Computed values

* KAgTe (P6̄m2, no. 187): PET-OMAD-S (machine-learned potential) (remark: without LO-TO splitting) highest zone-center phonon 147 cm⁻¹